Simulation summary

derived from DFT (r2SCAN) run on monoclinic Ag₂GeMgS₄ in Pc, monoclinic finished: band gap of the r2SCAN run from which G0W0 starts = 1.88 eV